Q: What does PET-OMat-S (machine-learned potential) give for BaZn2Bi2 (10-11) in P-3m1, trigonal (d_slab = 7.2 Å)?
A: The E_surf is 0.16 J/m2.

Task: estimate the PBEsol result for melilite-type Be2Pr2GeO7 (100) (d_slab = 3.8 Å) (remark: not the ground state).
Answer: E_surf 1.15 J/m2

Task: estimate the SOGGA result for the (11-20) surface of Ti4C2PSe in P-6m2 (6.4 Å film) (remark: doubtful: it includes the strain energy of another functional's geometry).
Answer: E_surf 2.46 J/m2

Task: estimate the PBEsol result for Hf2N2Se (11-20) in P63/mmc, hexagonal (d_slab = 3.6 Å).
Answer: E_surf 1.41 J/m2

Task: estimate the LDA result for Sc4Ge2O (100) in I4/mmm, tetragonal (d_slab = 10.3 Å) (remark: doubtful: it includes the strain energy of another functional's geometry).
Answer: E_surf 1.48 J/m2

Task: estimate the LDA result for the (11-20) surface of Hf4C3 in R-3m (4.9 Å film) (remark: doubtful: it includes the strain energy of another functional's geometry).
Answer: E_surf 3.49 J/m2

Q: What does LDA give for BaCoAuP (100) in P4/nmm, tetragonal (d_slab = 5.7 Å) (remark: doubtful: it includes the strain energy of another functional's geometry)?
A: The E_surf is 1.30 J/m2.

Q: What does PBEsol give for AgIn4 (110) in I4/m, tetragonal (d_slab = 19.5 Å) (remark: doubtful: the cells may differ in a second way, such as a distortion that only some of them made, so their differences needn't come from the stated change)?
A: The E_surf is 0.52 J/m2.

Task: estimate the PET-MAD-S 1.6 (machine-learned potential) result for Ti8AlSb2 (110) in C2/m, monoclinic (d_slab = 11.8 Å).
Answer: E_surf 1.99 J/m2

Q: What does r2SCAN+SOC give for MgPt5Pd2 (100) in I4/mmm, tetragonal (d_slab = 9.7 Å) (remark: doubtful: it includes the strain energy of another functional's geometry)?
A: The E_surf is 2.00 J/m2.

Q: What does LDA give for In3AlAs2Sb2 (11-20) in P3m1, trigonal (d_slab = 10.9 Å) (remark: doubtful: it includes the strain energy of another functional's geometry)?
A: The E_surf is 0.43 J/m2.

Task: estimate the PBEsol result for VPd5Au2 (100) in I4/mmm, tetragonal (d_slab = 7.9 Å).
Answer: E_surf 1.79 J/m2